MgPt2Zn (space group I4/mmm)
functional: DFT (r2SCAN)
shear modulus: 68 GPa
Young's modulus: 180 GPa

Ag5Fe4Ga3Se12 (space group C2)
functional: DFT (r2SCAN)
shear modulus: 16 GPa
Young's modulus: 44 GPa

Hf3TaNi4AlSn3 (space group P-42m)
functional: DFT (r2SCAN)
shear modulus: 89 GPa
Young's modulus: 222 GPa

K2BeSiS4 (space group P2/c)
functional: DFT (r2SCAN)
shear modulus: 11 GPa
Young's modulus: 27 GPa

SrW2O6 (space group C2/m)
functional: r²SCAN+U
shear modulus: 40 GPa
Young's modulus: 105 GPa

BiScO4 (space group P2/c)
functional: r²SCAN+rVV10
shear modulus: 36 GPa
Young's modulus: 100 GPa

ZrTe2 (space group P63mc)
functional: r²SCAN+D4
shear modulus: 14 GPa
Young's modulus: 35 GPa

ZrCu5 (space group F-43m)
functional: DFT (r2SCAN)
shear modulus: 66 GPa
Young's modulus: 173 GPa

Pb2MoO5 (space group C2/m)
functional: DFT (r2SCAN)
shear modulus: 16 GPa
Young's modulus: 42 GPa

TiTc (space group Pm-3m)
functional: DFT-PBEsol
shear modulus: 81 GPa
Young's modulus: 216 GPa

LuTi5Pt5AuGe6 (space group Pmm2)
functional: DFT (r2SCAN)
shear modulus: 61 GPa
Young's modulus: 161 GPa

Cu2PdAuO4 (space group Pnnm)
functional: DFT (r2SCAN)
shear modulus: 31 GPa
Young's modulus: 86 GPa